DFT results

1. Fr2AsOF5 in I4mm: PET-MAD-S 1.6 (machine-learned potential) (remark: without LO-TO splitting) highest zone-center phonon 862 cm-1
2. AgNbSe3 in Cmcm: PET-OMAD-S (machine-learned potential) (remark: without LO-TO splitting) highest zone-center phonon 261 cm-1
3. chalcopyrite ZnSiSb2: PBEsol (remark: without LO-TO splitting) highest zone-center phonon 337 cm-1
4. Hf2CoSi2 in C2/m: PBEsol (remark: without LO-TO splitting) highest zone-center phonon 440 cm-1
5. ZrCoNiZn in F-43m: MACE-MPA-0 (machine-learned potential) (remark: without LO-TO splitting) highest zone-center phonon 211 cm-1
6. Co4PtNi in P6/mmm: EAM (force field) (remark: without LO-TO splitting) highest zone-center phonon 316 cm-1
7. Co2PdNi3 in C2/m: PBEsol (remark: without LO-TO splitting) highest zone-center phonon 292 cm-1
8. K2Li2SnTe4 in Fmm2: MACE-MPA-0+D3(BJ) (machine-learned potential) (remark: without LO-TO splitting) highest zone-center phonon 353 cm-1
9. Ta2Nb7 in C2/m: PBEsol (remark: without LO-TO splitting) highest zone-center phonon 203 cm-1
10. Fe2PtAu in P4/mmm: SevenNet-l3i5 (machine-learned potential) (remark: without LO-TO splitting) highest zone-center phonon 286 cm-1
11. Co2Pt7 in Fmmm: PBEsol (remark: without LO-TO splitting) highest zone-center phonon 222 cm-1
12. Pd5Se4 in P21/c: r2SCAN (remark: without LO-TO splitting) highest zone-center phonon 238 cm-1
13. ordered In0.5Ga0.5S0.75Se0.25 in Cm: rev-vdW-DF2 (remark: without LO-TO splitting) highest zone-center phonon 320 cm-1
14. Li2NbVSe4 in P-6m2: PBEsol (remark: without LO-TO splitting) highest zone-center phonon 396 cm-1
15. BaLaAgS3 in P21/m: PBEsol (remark: without LO-TO splitting) highest zone-center phonon 285 cm-1
16. Mg2RuIn in P63/mmc: MACE-MPA-0 (machine-learned potential) (remark: without LO-TO splitting) highest zone-center phonon 263 cm-1